Simulation summary

α-cristobalite SiO$_2$(101) surface with a single-silanol density of 4.9 nm⁻², reaction O-H* + SiMe2(NMe2)2 → O-SiMe(NMe2)2* + CH4 (first ligand exchange), 1.63 nm² simulation cell | r2SCAN+rVV10 | zero-point energy correction to the activation energy from the adsorbed state -0.04 eV | ZPE contribution to the saddle-point energy relative to the separated reactants -0.05 eV | ΔE$_{ZPE}$ of adsorption, prior to reaction -0.01 eV | zero-point vibrational energy (ZPVE) correction to the reaction energy between separated reactants and separated products -0.05 eV